DFT results

MgAl (R-3m), -3% axial strain along [1-100] at fixed cross-section by PET-OMat-S (machine-learned potential) → total energy per atom referenced to zero strain 5.308 meV atom⁻¹, axial stress under uniaxial loading (tensile positive) -3.053 GPa
NiCu (C2/m), +1.2% shear, axes [001] and [010] by MACE-MPA-0 (machine-learned potential) → total energy per atom referenced to zero strain 0.400 meV atom⁻¹, tangential stress 0.936 GPa
AgCu2Al3 (P2/m), +2.25% shear, axes [100] and [010] by PET-OMat-S (machine-learned potential) → total energy per atom referenced to zero strain 0.833 meV atom⁻¹, tangential stress 0.826 GPa
Ag2PbO2 (C2/c), +3% biaxial strain in the (001) plane by CHGNet 0.3.0 (machine-learned potential) → total energy per atom referenced to zero strain 2.837 meV atom⁻¹, avg. in-plane stress (+ = tension) 0.675 GPa
CrTiCN (Cm), +3.6% biaxial (001) strain at constant perpendicular cell length by GGA-PBEsol (remark: doubtful) → total energy per atom referenced to zero strain 46.00 meV atom⁻¹
layered LiCoO2 (R-3m), +4.5% uniaxial strain along [0001] by SevenNet-0 (machine-learned potential) → total energy per atom referenced to zero strain 5.320 meV atom⁻¹, axial stress under uniaxial loading (tensile positive) 4.834 GPa
InGaAl2P4 (Pm), under uniaxial strain of -1.5% in the [010] direction by GFN1-xTB (tight binding) → total energy per atom referenced to zero strain 1.535 meV atom⁻¹, axial stress under uniaxial loading (tensile positive) -1.463 GPa
KNaI2 (R-3m), -1.5% (0001) biaxial strain by PET-MAD-S 1.6 (machine-learned potential) → total energy per atom referenced to zero strain 1.322 meV atom⁻¹, avg. in-plane stress (+ = tension) -0.358 GPa
Sc3InAlN5 (Imm2), -0.75% (001) biaxial strain by PET-OMat-S (machine-learned potential) → total energy per atom referenced to zero strain 1.677 meV atom⁻¹, avg. in-plane stress (+ = tension) -3.262 GPa
rock-salt NaBr (Fm-3m), +2.4% (001) biaxial strain by r2SCAN+rVV10 → total energy per atom referenced to zero strain 3.521 meV atom⁻¹, avg. in-plane stress (+ = tension) 1.328 GPa
SrNiSnH (P4/nmm), +1.2% biaxial strain in the (100) plane by PET-OMat-S (machine-learned potential) → total energy per atom referenced to zero strain 1.158 meV atom⁻¹, avg. in-plane stress (+ = tension) 0.688 GPa
CdSnO3 (C2/m), +2.4% uniaxial strain along [010], other dimensions held by r²SCAN → total energy per atom referenced to zero strain 5.119 meV atom⁻¹, axial stress under uniaxial loading (tensile positive) 5.230 GPa